Calculated properties

Q: What does r²SCAN+rVV10 give for the reaction Si-O + HCl → Si-Cl + H-O of one molecule with one Si-O bond in amorphous Si₄₄O₆₆ cell representing SiOₓ at x = 1.5 (Si–O site (1.63 Å, chosen for a low product energy), product: attacked Si bonded to 4 O, leaving O to 2 Si, angle 153° relative to the bond) (remark: the glass is a bond-switching model)?
A: The Bader effective charge of the Si being attacked is 3.21 e, the Bader charge on the leaving O atom is -1.49 e, the q_Bader(Cl of the molecule) is -0.76 e and the QTAIM charge of the transferred H atom is 0.67 e.